Calculated properties

crystal  space group  system  method  remark  result
wurtzite ZnO  P63mc  F on O's site next to Na on Zn's site, charge 0, Cs symmetry, local vibrational mode: the highest of 2, shared by the defect's F and Na, in a phonon gap  PBEsol at r2SCAN's lattice  its lab check passed, but had no case like this  harmonic wavenumber 307 cm⁻¹
amorphous phase of Zr2Al2O7  -  reaction Al-O + H2 → Al-H + H-O of one molecule with one Al-O bond, for cleavage of one typical 2.08 Å bond between the Al under attack (bound to 5 O) and the departing O (bound to 2 Al and 2 Zr, at 91°, 94° and 109° to that bond)  r2SCAN+rVV10  not checked against measurements; a learned potential made the glass; the search is unsure in glasses with a metal  energy of the unreacted molecule adjacent to the bond vs. the isolated molecule and guest-free glass 0.99 eV
silver at the coincidence-lattice interface between the (111) face of Cu and the (110) face of Mo  -  1.11 nm² of interface per solute atom, supercell with 10:8 surface cells, rotation angle 5.3°, in-plane strains in Mo of 0.3% and -1.7%  r²SCAN  not checked against measurements; an idealized interface, with no sites tried inside the Mo; the conductor would break within itself first  fracture-surface segregation energy of a solute in Cu, from a bulk substitutional site to the Cu fracture surface, negative if bound -0.60 eV
a C vacancy near the interface of SiO2 on the polar faces of 4H-SiC (model 3)  -  1.2 Å into the 4H-SiC from interface 1, the Si face, (0001), of 4H-SiC against SiO2, at a site bonded to 4 Si  TASK  one site in one model; a metastable level in HSE06; the defect moves or rebonds away from this site; the same calculation in HSE06 missed its lab check  +2/+1 trap level above the valence band edge of 4H-SiC 1.31 eV; +1/0 trap level above the valence band edge of 4H-SiC 0.68 eV